Calculated properties

Calculations on C20H10N4S2 in P-1 with r2SCAN+D3(BJ) yield an electron effective mass of 2.15 electron masses.
With rMS-RPBEl, we obtain for AlCTa₂ in P6₃/mmc (under 15 GPa pressure) a calculated band gap of 0.00 eV. In the lab, AlCTa2 (211 MAX phase, P63/mmc) at ambient pressure shows a band gap of 0 eV (a metal, no gap).